amorphous Ga27.2Zn13.8Mg2.2O56.8 / r²SCAN (remark: a learned potential made the glass) / static dielectric constant 11.6
amorphous Zn27.8In17.8O54.4 / r²SCAN (remark: a learned potential made the glass) / static dielectric constant 14.5
amorphous Zr62La20Ta9Y9 oxide / r²SCAN (remark: a learned potential made the glass) / static dielectric constant 23.9
amorphous In20.4Ga14.3Zn3.7Al2.4O59.3 / r²SCAN (remark: a learned potential made the glass) / static dielectric constant 12.9
amorphous Al23.1Y7.7Zr5.8Si1.9O61.5 / r²SCAN (remark: a learned potential made the glass) / static dielectric constant 12.1
amorphous Hf37Zr37Ta26 oxide / r²SCAN (remark: a learned potential made the glass) / static dielectric constant 20.5
amorphous Si18.2Al9.8Ge7O65 / r²SCAN (remark: a learned potential made the glass) / static dielectric constant 4.96
amorphous Sn18.6Ga10.2Zr6.3O65 / r²SCAN (remark: a learned potential made the glass) / static dielectric constant 15.7